{"formula": "YNiSn₄", "sg": "Cmmm, #65", "xc": "DFT (r2SCAN)", "states at Fermi level with spin-orbit coupling [per eV per atom]": 0.36}
{"formula": "Sc4Pt2Sn", "sg": "P63/mmc", "xc": "DFT (r2SCAN)", "absorption of a small sphere in water (400 to 700 nm) [μm²/μm³]": 19, "absorption of a small sphere in water (700 to 1350 nm) [μm²/μm³]": 6.7}
{"formula": "Ba₃MnThS₆", "sg": "R3̄c, #167", "xc": "r2SCAN+rVV10", "electron density of states mass [m_e]": 7.9, "effective density of conduction states at 300 K [per cm³]": 5.6e+20, "distance to the next conduction band of its spin [eV]": 0.00, "hole mass [m_e]": 2.8, "hole density of states mass [m_e]": 7.0, "effective density of valence states at 300 K [per cm³]": 4.6e+20}
{"formula": "Mg₃HfPd₄", "sg": "P4/mmm, #123", "xc": "DFT (r2SCAN)", "remark": "metallic, and in good metals electrons carry most of the heat", "bulk over shear modulus": 3.17, "longitudinal sound speed [km/s]": 4.13, "transverse sound speed [km/s]": 1.95, "mean sound speed [km/s]": 2.19, "Debye temperature [K]": 256, "minimum lattice thermal conductivity [W/(m K)]": 0.69}